First-principles data

crystal, symmetry, functional, result
Mg2Sc6N, Fm-3m, r2SCAN, bulk modulus B0 66 GPa
Fr2Na3Cl5, C2/m, PET-MAD-S 1.6 (machine-learned potential), formation enthalpy -2.09 eV atom⁻¹